Compound, Space group, System, Method, Remark, Result
cubic rhodium silicide (RhSi), P213, "B20 structure, (001)[100] shear, other stresses relaxed", r2SCAN meta-GGA, -, true shear stress (at 1.4% shear strain) 1.44 GPa; true shear stress (at 3.5% shear strain) 3.57 GPa; true shear stress (at 7% shear strain) 6.96 GPa; true shear stress (at 10.5% shear strain) 9.96 GPa; true shear stress (at 14% shear strain) 12.1 GPa; true shear stress (at 15.8% shear strain) 12.6 GPa
cubic potassium tantalum oxide (KTaO3), Pm-3m, "cubic perovskite phase, pure shear stress on the (001) plane in the [110] direction", DFT (PBEsol), -, true shear stress (at 1.4% shear strain) 1.39 GPa; true shear stress (at 3.5% shear strain) 3.48 GPa
hexagonal AlTi2N, P63/mmc, "MAX phase, (10-10)[-12-10] shear, other stresses relaxed", DFT (PBEsol), -, true shear stress (at 1.4% shear strain) 1.79 GPa; true shear stress (at 3.5% shear strain) 4.43 GPa; true shear stress (at 7% shear strain) 8.51 GPa; true shear stress (at 10.5% shear strain) 12.2 GPa; true shear stress (at 14% shear strain) 15.7 GPa; true shear stress (at 17.5% shear strain) 18.8 GPa
tetragonal stannic oxide (SnO2), P42/mnm, "rutile-type lattice, shear plane (010), shear direction [001], with relaxation of all other stresses", r2SCAN meta-GGA, -, true shear stress (at 42% shear strain) 23.1 GPa; true shear stress (at 43.8% shear strain) 23.1 GPa; true shear stress (at 45.5% shear strain) 23.0 GPa; true shear stress (at 47.2% shear strain) 22.6 GPa; true shear stress (at 49% shear strain) 21.7 GPa
aluminum nitride (AlN), P63mc, "periodically ordered alloy containing 1 B_Al per 8 Al lattice sites, wurtzite, charge-neutral Al7BN8 supercell, space group P3m1, (10-10)[-12-10] shear, other stress components relaxed", RPBE, the structure may change to another form before the highest stress, true shear stress (at 16.5% shear strain) 13.1 GPa; true shear stress (at 20% shear strain) 14.4 GPa; true shear stress (at 21.8% shear strain) 14.7 GPa; true shear stress (at 23.5% shear strain) 14.5 GPa; true shear stress (at 23.9% shear strain) 14.3 GPa
germanium (Ge), Fd-3m, "periodically ordered alloy containing 1 P_Ge per 16 Ge lattice sites, F-43m Ge15P cell, zero net charge, (111)[11-2] shear deformation with all other strains free to relax", DFT (PBEsol), -, true shear stress (at 21% shear strain) 3.71 GPa; true shear stress (at 24.5% shear strain) 3.92 GPa; true shear stress (at 25.8% shear strain) 3.93 GPa; true shear stress (at 28% shear strain) 3.89 GPa; true shear stress (at 31.5% shear strain) 3.83 GPa; true shear stress (at 35% shear strain) 3.86 GPa
Ag3Sn, Pmmn, "D0a structure, axes b < c < a, in shear on (010) along [001], other stresses relaxed", DFT (PBEsol), -, true shear stress (at 1.4% shear strain) 0.47 GPa; true shear stress (at 3.5% shear strain) 1.13 GPa; true shear stress (at 7% shear strain) 2.00 GPa; true shear stress (at 8.8% shear strain) 2.28 GPa; true shear stress (at 9.6% shear strain) 2.39 GPa; true shear stress (at 10.5% shear strain) 2.47 GPa
SrF2, Fm-3m, "fluorite-type structure, in shear on (001) along [110], other stresses relaxed", RPBE, past the first instability in r2SCAN, true shear stress (at 21.9% shear strain) 3.58 GPa; true shear stress (at 22.8% shear strain) 3.59 GPa; true shear stress (at 24.5% shear strain) 3.56 GPa; true shear stress (at 28% shear strain) 3.31 GPa
cubic ruthenium monosilicide (RuSi), Pm-3m, "shear plane (110), shear direction [1-10], remaining stresses zero", RPBE, -, true shear stress (at 1.4% shear strain) 2.46 GPa; true shear stress (at 3.5% shear strain) 6.13 GPa; true shear stress (at 7% shear strain) 12.1 GPa; true shear stress (at 10.5% shear strain) 16.7 GPa
cubic cobalt aluminide (CoAl), Pm-3m, "shear plane (112), shear direction [-1-11], remaining stresses zero", RPBE, -, true shear stress (at 21% shear strain) 9.59 GPa; true shear stress (at 24.5% shear strain) 10.0 GPa; true shear stress (at 28% shear strain) 10.5 GPa; true shear stress (at 31.5% shear strain) 11.0 GPa; true shear stress (at 35% shear strain) 11.1 GPa; true shear stress (at 38.5% shear strain) 11.1 GPa
hexagonal zinc(II) oxide (ZnO), P63mc, "B4 phase, fixed isotropic pressure 4 GPa, shear plane (0001), shear direction [1-100], all other stresses relaxed, hydrostatic state as the reference for stress and strain", RPBE, -, true shear stress (at 36.8% shear strain) 7.28 GPa; true shear stress (at 38.5% shear strain) 6.43 GPa
InP, F-43m, "ordered alloy with C on 1 of 8 P sites, neutral In8P7C cell of symmetry F-43m, in shear on (111) along [11-2], other stresses relaxed", RPBE, -, true shear stress (at 21% shear strain) 3.29 GPa; true shear stress (at 24.5% shear strain) 3.59 GPa; true shear stress (at 28% shear strain) 3.82 GPa; true shear stress (at 31.5% shear strain) 3.99 GPa; true shear stress (at 35% shear strain) 4.06 GPa; true shear stress (at 36.8% shear strain) 4.06 GPa
BaF2, Fm-3m, "fluorite-type structure, in shear on (001) along [110], other stresses relaxed", DFT (PBEsol), -, true shear stress (at 1.4% shear strain) 0.37 GPa; true shear stress (at 3.5% shear strain) 0.91 GPa; true shear stress (at 7% shear strain) 1.79 GPa; true shear stress (at 10.5% shear strain) 2.62 GPa; true shear stress (at 14% shear strain) 3.40 GPa; true shear stress (at 17.5% shear strain) 4.04 GPa
GaP, F-43m, "in shear on (111) along [11-2], other stresses relaxed", r2SCAN meta-GGA, -, true shear stress (at 42% shear strain) 8.34 GPa; true shear stress (at 45.5% shear strain) 8.26 GPa; true shear stress (at 49% shear strain) 8.20 GPa; true shear stress (at 52.5% shear strain) 7.90 GPa
cubic copper (Cu), Fm-3m, "shear plane (001), shear direction [110], remaining stresses zero", r2SCAN meta-GGA, past the first instability in r2SCAN, true shear stress (at 14% shear strain) 9.27 GPa
hexagonal ruthenium metal (Ru), P63/mmc, "shear plane (11-20), shear direction [0001], remaining stresses zero", DFT (PBEsol), -, true shear stress (at 1.4% shear strain) 2.88 GPa; true shear stress (at 3.5% shear strain) 7.13 GPa; true shear stress (at 7% shear strain) 13.7 GPa; true shear stress (at 10.5% shear strain) 18.6 GPa
tetragonal titanium aluminide (TiAl), P4/mmm, "L1₀ structure, shear on the (001) plane in the [100] direction, all other stress components relaxed", RPBE, -, true shear stress (at 1.4% shear strain) 1.50 GPa; true shear stress (at 3.5% shear strain) 3.71 GPa; true shear stress (at 7% shear strain) 7.22 GPa; true shear stress (at 10.5% shear strain) 10.3 GPa; true shear stress (at 14% shear strain) 12.7 GPa; true shear stress (at 17.5% shear strain) 14.2 GPa
monoclinic Sn5Cu6, C2/c, "η′-phase structure, axes b < c < a, β = 98°, in shear on (110) along [1-10], other stresses relaxed", RPBE, -, true shear stress (at 19.2% shear strain) 4.07 GPa; true shear stress (at 21% shear strain) 3.80 GPa
cubic ZnCu, Pm-3m, "shear plane (112), shear direction [-1-11], remaining stresses zero", DFT (PBEsol), "so low a stress is rough, and there may be a later peak", true shear stress (at 10.5% shear strain) 0.11 GPa
hexagonal cobalt (Co), P63/mmc, "shear plane (11-22), shear direction [11-2-3], remaining stresses zero", RPBE, -, true shear stress (at 1.4% shear strain) 1.55 GPa; true shear stress (at 3.5% shear strain) 3.83 GPa; true shear stress (at 7% shear strain) 6.99 GPa; true shear stress (at 8.8% shear strain) 7.78 GPa; true shear stress (at 9.4% shear strain) 7.84 GPa; true shear stress (at 10.5% shear strain) 7.67 GPa